Ti5Pt4NiGe5 in Cm, neutral Ge vacancy (site 2 of 5), 45-atom cell, from the pure elements; PET-OMat-S (machine-learned potential); formation energy E_f: 3.48 eV
Mg4Rh2SnGe in P-6m2, (11-20) surface, 11.0 Å film; HISS (remark: doubtful: it includes the strain energy of another functional's geometry); surface energy σ: 1.18 J/m^2
PdTaF6 in C2/m, monoclinic, two-dimensional structure, N = 2 layers; r2SCAN; work function φ: 6.08 eV
1T-TiS2 in P-3m1, Pt substituting for Ti, 1 in 9; r²SCAN+rVV10; ΔE_sub: 3.80 eV
Co4Pd in R-3m, rhombohedral, (10-11) facet, film 8.8 angstroms in thickness; PBEsol; surface energy σ: 2.46 J/m^2
HfAuAl in P-6m2, (11-20) surface, 11.0 Å film; r2SCAN; surface energy σ: 1.86 J/m^2
HfPtCuIn in F-43m, cubic, (1 1 0) facet, film 6.8 angstroms in thickness; PET-OMat-S (machine-learned potential); surface energy σ: 1.32 J/m^2
CrGeO4 in I41md, tetragonal, (1 1 0) facet, film 8.8 angstroms in thickness; r2SCAN; work function φ: 7.07 eV
Hf5Te4 in I4/m, tetragonal, Mo dopant on a Hf site (12-fold site), with 10% molybdenum; rev-vdW-DF2; DOS near E_F (about ±0.4 eV): 0.501 states/eV per atom
FeTa2O6 in C2/m, monoclinic, (0 1 0) facet, film 3.8 angstroms in thickness; PBEsol; maximum site-projected spin moment: 3.302 μ_B
K2PtSb2 in Cmcm, (100) surface, 6.9 Å film; HISS (remark: doubtful: the cells may differ in a second way, such as a distortion that only some of them made, so their differences needn't come from the stated change); theoretical min. direct gap: 1.825 eV
HfZrPtTe6 in P3m1, trigonal, neutral Te vacancy (site 4 of 6), 36-atom cell, chemical potentials of the pure elements; r²SCAN+D3(BJ); formation energy E_f: 1.86 eV
PtPd2Te6 in R-3, rhombohedral, (10-10) facet, film 8.1 angstroms in thickness; LDA; DOS near E_F (about ±0.2 eV): 0.563 states/eV per atom
Ni6SnSe2 in Cm, monoclinic, Ga dopant on a Sn site, 1 of 4 replaced; PET-OMat-S (machine-learned potential); ΔE_sub: -0.44 eV
MoVSeTe3 in C2/m, monoclinic; rVV10; mean interlayer spacing ⟨d⟩: 6.839 Å
Y2TaPt4Ge3 in C222, orthorhombic, Fe dopant on a Pt site (site 3 of 3), 1 of 12 replaced; PBEsol; DOS near E_F (about ±0.4 eV): 0.622 states/eV per atom